According to SevenNet-0 (machine-learned potential), a neutral O vacancy (site 2 of 3) in Mg4ZnO5 (R-3m) (40-atom cell, from the pure elements) has a defect formation enthalpy ΔHf of 7.4 eV. At the DFT (PBEsol) level, C1 N5 Nb5 Zr1 (P3m1, #156) shows a density of states within about 0.4 eV of the Fermi energy of 0.287 states/eV per atom. At the rVV10 level, Al1 Cl2 Mn1 O2 (Pmm2, #25) shows a density of states within about 0.4 eV of the Fermi energy of 0.237 states/eV per atom, a spin polarisation in the vicinity of the Fermi level of 94.60 %, a largest normal-mode wavenumber at the simulation cell's Brillouin-zone center of 693.8 cm⁻¹ and a highest spin magnetic moment among all atomic sites of 3.196 μB. At the DFT (PBE) level, Ge1 Si1 W1 (I4mm, #107) shows a volume per atom of 15 Å3/atom. At the DFT-LDA level, the (010) surface of ZrTiSi4 (Pmmn) (5.4 Å film) shows an average nearest-neighbor distance of 2.481 angstrom, a film thickness measured between the outermost atomic centers of 3.783 angstrom and a shortest interatomic contact of 2.346 angstrom. According to DFT (PBEsol), the (010) surface of TaNbP2 (Pmm2) (14.9 Å film) has a calculated band-gap energy of 0.0 eV. At the DFT (PBEsol) level, the (001) Al1 O4 P1 surface (P21, #4) (4.5-Å-thick slab) shows a valence band maximum below the vacuum level of 8.3 eV. According to rev-vdW-DF2, a two-dimensional crystal of Br6 Pb1 Zr1 (P312, #149) (1L) has a valence band maximum below the vacuum level of 7.1 eV.